Calculated properties

Task: estimate the r2SCAN0 result for Li₂AuTaSe₂S₂ (Fmm2, no. 42) (on the lattice of Li2AgTaSe2S2).
Answer: calculated band-gap energy 2.12 eV